First-principles data

Compound & Theory & Remark & Result \\
\hline
stepped Ag(100) surface with a single Nb adatom at a close-packed step & transition-state theory on PBEsol with r2SCAN+rVV10's prefactor & the same calculation in r2SCAN+rVV10 missed its lab check on barriers; the adatom is metastable, as it's lower once it enters or rearranges the surface & on-terrace surface-diffusion hopping rate per path at 25 °C 1.7 s⁻¹; on-terrace surface-diffusion hopping rate per path at 100 °C 500 s⁻¹; on-terrace surface-diffusion hopping rate per path at 250 °C 310000 s⁻¹; on-terrace surface-diffusion hopping rate per path at 400 °C 1.1e+07 s⁻¹ \\
adsorbed Zn monomer at a type-B step (triangular microfacet) on Rh(111) & transition-state theory on PBEsol & the same calculation in r2SCAN+rVV10 missed its lab check on barriers; only a scale, as the barrier is under 3 kT & on-terrace surface-diffusion hopping rate per path at 250 °C 1.6e+11 s⁻¹; on-terrace surface-diffusion hopping rate per path at 400 °C 2.8e+11 s⁻¹ \\
stepped Ir(100) surface with a single Nb adatom at a close-packed step & transition-state theory on r2SCAN+rVV10 & this method missed its lab check on barriers & on-terrace surface-diffusion hopping rate per path at 25 °C 1.3e-09 s⁻¹; on-terrace surface-diffusion hopping rate per path at 100 °C 2.5e-05 s⁻¹; on-terrace surface-diffusion hopping rate per path at 250 °C 1.9 s⁻¹; on-terrace surface-diffusion hopping rate per path at 400 °C 980 s⁻¹ \\
stepped W(110) surface with a single Zn adatom at a close-packed step & transition-state theory on r2SCAN+rVV10 & this method missed its lab check on barriers; the slab's magnetism may be an artefact & on-terrace surface-diffusion hopping rate per path at 25 °C 6.3e+06 s⁻¹; on-terrace surface-diffusion hopping rate per path at 100 °C 8.1e+07 s⁻¹; on-terrace surface-diffusion hopping rate per path at 250 °C 1.5e+09 s⁻¹; on-terrace surface-diffusion hopping rate per path at 400 °C 7.4e+09 s⁻¹ \\
adsorbed Sb monomer at a type-B step (triangular microfacet) on Zn(0001) & transition-state theory on PBEsol with r2SCAN+rVV10's prefactor & the same calculation in r2SCAN+rVV10 missed its lab check on barriers; only a scale, as the barrier is under 3 kT & on-terrace surface-diffusion hopping rate per path at 25 °C 1.5e+11 s⁻¹; on-terrace surface-diffusion hopping rate per path at 100 °C 2.5e+11 s⁻¹; on-terrace surface-diffusion hopping rate per path at 250 °C 4.5e+11 s⁻¹; on-terrace surface-diffusion hopping rate per path at 400 °C 6.2e+11 s⁻¹ \\
a single Pt adatom at an A step (with a square microfacet) of Pd(111) & transition-state theory on RPBE with PBEsol's prefactor & the same calculation in r2SCAN+rVV10 missed its lab check on barriers; the adatom is metastable, as it's lower once it enters or rearranges the surface; the slab's magnetism may be an artefact & on-terrace surface-diffusion hopping rate per path at 25 °C 1.1e+10 s⁻¹; on-terrace surface-diffusion hopping rate per path at 100 °C 3.1e+10 s⁻¹ \\
adsorbed Zn monomer at a type-B step (triangular microfacet) on Au(111) & transition-state theory on RPBE with r2SCAN+rVV10's prefactor & the same calculation in r2SCAN+rVV10 missed its lab check on barriers; only a scale, as the barrier is under 3 kT & on-terrace surface-diffusion hopping rate per path at 100 °C 9.7e+10 s⁻¹; on-terrace surface-diffusion hopping rate per path at 250 °C 2.3e+11 s⁻¹; on-terrace surface-diffusion hopping rate per path at 400 °C 3.7e+11 s⁻¹ \\
a single Mg adatom at a close-packed step of Ni(100) & transition-state theory on RPBE & the same calculation in r2SCAN+rVV10 missed its lab check on barriers & on-terrace surface-diffusion hopping rate per path at 25 °C 1.3e+07 s⁻¹; on-terrace surface-diffusion hopping rate per path at 100 °C 1.7e+08 s⁻¹; on-terrace surface-diffusion hopping rate per path at 250 °C 3.1e+09 s⁻¹; on-terrace surface-diffusion hopping rate per path at 400 °C 1.6e+10 s⁻¹ \\
single Hf adatom at an A step (with a square microfacet) of Re(0001) & transition-state theory on PBEsol with r2SCAN+rVV10's prefactor & the same calculation in r2SCAN+rVV10 missed its lab check on barriers & on-terrace surface-diffusion hopping rate per path at 25 °C 8.2e+09 s⁻¹; on-terrace surface-diffusion hopping rate per path at 100 °C 2.3e+10 s⁻¹ \\
single Au adatom at an A step (with a square microfacet) of Os(0001) & transition-state theory on RPBE with r2SCAN+rVV10's prefactor & the same calculation in r2SCAN+rVV10 missed its lab check on barriers & on-terrace surface-diffusion hopping rate per path at 25 °C 9e+09 s⁻¹; on-terrace surface-diffusion hopping rate per path at 100 °C 2.3e+10 s⁻¹ \\
stepped Al(100) surface with a single Ag adatom at a close-packed step & transition-state theory on r2SCAN+rVV10 & this method missed its lab check on barriers & on-terrace surface-diffusion hopping rate per path at 25 °C 100 s⁻¹; on-terrace surface-diffusion hopping rate per path at 100 °C 13000 s⁻¹; on-terrace surface-diffusion hopping rate per path at 250 °C 3.2e+06 s⁻¹; on-terrace surface-diffusion hopping rate per path at 400 °C 6.7e+07 s⁻¹ \\
single In adatom at an A step (with a square microfacet) of Pt(111) & transition-state theory on RPBE with PBEsol's prefactor & the same calculation in r2SCAN+rVV10 missed its lab check on barriers; only a scale, as the barrier is under 3 kT & on-terrace surface-diffusion hopping rate per path at 25 °C 7.1e+10 s⁻¹; on-terrace surface-diffusion hopping rate per path at 100 °C 1.3e+11 s⁻¹; on-terrace surface-diffusion hopping rate per path at 250 °C 2.5e+11 s⁻¹; on-terrace surface-diffusion hopping rate per path at 400 °C 3.6e+11 s⁻¹ \\
a single Co adatom at a B step (with a triangular microfacet) of Ru(0001) & transition-state theory on RPBE with PBEsol's prefactor & the same calculation in r2SCAN+rVV10 missed its lab check on barriers & on-terrace surface-diffusion hopping rate per path at 25 °C 1.3e+08 s⁻¹; on-terrace surface-diffusion hopping rate per path at 100 °C 1e+09 s⁻¹; on-terrace surface-diffusion hopping rate per path at 250 °C 1e+10 s⁻¹; on-terrace surface-diffusion hopping rate per path at 400 °C 3.8e+10 s⁻¹ \\
adsorbed Sb monomer at a type-B step (triangular microfacet) on Hf(0001) & transition-state theory on RPBE with PBEsol's prefactor & the same calculation in r2SCAN+rVV10 missed its lab check on barriers & on-terrace surface-diffusion hopping rate per path at 25 °C 1.5e+10 s⁻¹; on-terrace surface-diffusion hopping rate per path at 100 °C 3.8e+10 s⁻¹ \\